Calculated properties

WMo (Cmmm); DFT-PBEsol; volume per atom: 15.5 Å3/atom
As2 Ga1 K2 Na1 (Ibam), -3% biaxial strain in the (001) plane; PET-OMat-S (machine-learned potential); strain energy: 7.346 meV per atom; mean in-plane stress σ_∥ (positive = tensile): -1.502 GPa